Calculated properties

* Ga4TeSeS2 [Cm]: PET-OMAD-S+D3(BJ) (machine-learned potential) formation energy -0.5 eV per atom
* La2BiTe [R-3m]: HSE06 near-Fermi-level density of states (DOS, window half-width ≈ 0.2 eV) 0.385 states/eV per atom, mean magnitude of the group velocity on the Fermi surface 7.075 10⁵ m/s
* Al8P7As [Pm]: PBEsol calculated widest DOS gap near the Fermi level EF 1.278 eV, calculated E_LUMO − E_HOMO 1.278 eV
* Fe2PtNi (10-10) surface [R-3m], film thickness 4.5 Å: PBEsol near-Fermi-level density of states (DOS, window half-width ≈ 0.2 eV) 1.010 states/eV per atom, spin polarization near the Fermi level -53.26 %, maximum spin magnetic moment on a single atom 2.961 Bohr magnetons